Crystal  Symmetry  Case  Functional  Remark  Result
HfO2  Pca21  Y on Hf's site, charge +1, spin 1, about C1 symmetry, nucleus: Hf with 7 O at 2.02 to 2.18 Å, 2.18 Å from the atom with the most spin  DD-PBE0 on HSE06 geometries  a lower, rearranged state exists; the defect's images may have set the spin's place; the electron may be partly the host's own  Voronoi atomic spin population ρ -0.023 electrons
c-Si  -  gallium substitutional adjacent to a tellurium substitutional, charge 0, spin 1/2, about C3v symmetry, nucleus: Si with 3 Si at 2.33 to 2.34 Å and 1 Te at 2.62 Å, with the most spin, mean of 3 alike  hybrid DFT (HSE06)  the cell is far too small for this state; sensitive to the k-mesh  Voronoi atomic spin population ρ 0.077 electrons; local s-channel spin population (PAW-sphere projection) 0.002 electrons; l = 1 component of the spin population in the atom's PAW sphere 0.024 electrons; atomic d spin population ρ$_d$ (PAW sphere) 0.001 electrons
4H-SiC  P63mc  Al on Si's site next to B on C's site, 4H polytype, charge +1, spin 1/2, on the hexagonal site of Si and the quasi-cubic site of C, about Cs symmetry, nucleus: Si with 3 C at 1.87 to 1.90 Å and 1 B at 1.93 Å, 1.93 Å from the atom with the most spin  PBEsol on HSE06 geometries  this charge is never the stable one; probably depends on the cell's size  Voronoi atomic spin population ρ 0.003 electrons
HfZrO4  Pc  La on Zr's site next to interstitial H, polar orthorhombic phase, Hf and Zr in alternate (001) planes, charge +1, spin 1/2, about C1 symmetry, nucleus: Hf with 7 O at 2.01 to 2.28 Å, 4.01 Å from the atom with the most spin  PBEsol on HSE06 geometries  a lower, rearranged state exists  Voronoi atomic spin population ρ 0.007 electrons
baddeleyite (ZrO$_2$)  -  aluminum atom occupying a zirconium lattice site adjacent to a tantalum atom occupying a zirconium lattice site, charge -1, spin 1/2, about C1 symmetry, nucleus: Zr with 7 O at 2.04 to 2.28 Å, 3.4 Å from the atom with the most spin  PBEsol on HSE06 geometries  -  Voronoi atomic spin population ρ 0.009 electrons
ZrSiO$_4$  I4$_1$/amd  fluorine atom occupying an oxygen lattice site adjacent to a vacant oxygen site, charge -2, spin 1/2, about Cs symmetry, nucleus: Zr with 6 O at 2.11 to 2.33 Å and 1 F at 2.26 Å, 3.38 Å from the atom with the most spin  PBEsol on HSE06 geometries  -  Voronoi atomic spin population ρ 0.052 electrons